Calculated properties

Q: What does PBEsol give for hexagonal Ac2AsTe (space group P63/mmc, No. 194)?
A: The E_form is -1.52 eV atom⁻¹.

Q: What does PBE give for hexagonal Zr3SnN (space group P63/mmc, No. 194)?
A: The E_form is -0.91 eV atom⁻¹.

Task: estimate the r2SCAN result for monoclinic LuHfO3F (space group P21, No. 4).
Answer: E_form -3.93 eV atom⁻¹

Q: What does r2SCAN give for Rb2AlBO4 (space group F-43m)?
A: The E_form is -2.52 eV atom⁻¹.

Task: estimate the r²SCAN+rVV10 result for HgCd2S3 (space group P3m1).
Answer: E_form -0.47 eV atom⁻¹

Q: What does r2SCAN give for cubic ThNiH3 (space group Pm-3m, No. 221)?
A: The E_form is -0.32 eV atom⁻¹.

Q: What does r²SCAN+rVV10 give for cubic RbAu (space group Pm-3m, No. 221)?
A: The E_form is -0.24 eV atom⁻¹.

Q: What does r²SCAN+rVV10 give for orthorhombic NiNb2S5 (space group Cmcm, No. 63)?
A: The E_form is -1.04 eV atom⁻¹.

Task: estimate the r2SCAN result for orthorhombic WMnB2 (space group Amm2, No. 38).
Answer: E_form -0.44 eV atom⁻¹

Q: What does HSE06 give for trigonal LuAgSe2 (space group P3m1, No. 156)?
A: The E_form is -1.36 eV atom⁻¹.

Task: estimate the vdW-DF-cx result for rhombohedral LiHCl2 (space group R-3m, No. 166).
Answer: E_form -1.24 eV atom⁻¹

Task: estimate the r2SCAN result for cubic Ru2AlGe (space group Fm-3m, No. 225).
Answer: E_form -0.51 eV atom⁻¹

Task: estimate the r2SCAN result for monoclinic Rb4Ta3SbO12 (space group Pm, No. 6).
Answer: E_form -2.54 eV atom⁻¹

Task: estimate the r²SCAN+rVV10 result for Sb2Si2O7 (space group P-3m1).
Answer: E_form -2.19 eV atom⁻¹

Q: What does r2SCAN give for BaZn2S3 (space group P-4m2)?
A: The E_form is -1.40 eV atom⁻¹.

Task: estimate the r²SCAN+rVV10 result for orthorhombic Sc(SCN)S (space group Pmmn, No. 59).
Answer: E_form -0.94 eV atom⁻¹